Crystal & Case & Functional & Remark & Common logarithm of the equilibrium vapor pressure in Pa at 25 °C & Common logarithm of the equilibrium vapor pressure in Pa at 200 °C & Common logarithm of the equilibrium vapor pressure in Pa at 250 °C & Common logarithm of the equilibrium vapor pressure in Pa at 300 °C & Temperature at which the vapour pressure of the solid reaches 1 Torr [K] \\
\hline
molecular solid Ti(C$_5$H4C(CH3)3)2Cl$_2$ & molecular P212121 phase with a 4-formula-unit primitive cell & rev-vdW-DF2 & this method missed its lab check on differences between like compounds; melting and decomposition are ignored; this method overstates metal-organics' vapor pressures, on average over tenfold; this functional's sublimation energies depend on the pseudopotentials & -8.1 & 0.9 & 2.4 & 3.6 & 514 \\